| compound | space group | system | functional | result |
|---|---|---|---|---|
| ordered Mg₀.₅Zn₀.₅Se | P4̄m2, no. 115 | substitutional P on the Mg site (P_Mg), chemically ordered alloy | r2SCAN+rVV10 | net atomic charge of P from Bader analysis, defect charge state +3 0.55 e; net atomic charge of P from Bader analysis, defect charge state +2 0.49 e; net atomic charge of P from Bader analysis, defect charge state +1 0.49 e; net atomic charge of P from Bader analysis, defect charge state 0 0.22 e; net atomic charge of P from Bader analysis, defect charge state -1 -0.13 e |
| monoclinic HfO2 | P21/c | P on O's site, on the 4e site with 3 Hf + 1 O neighbours at a mean 2.19 Å | DFT (r2SCAN) | net atomic charge of P from Bader analysis, defect charge state +7 3.90 e; net atomic charge of P from Bader analysis, defect charge state -3 -1.58 e |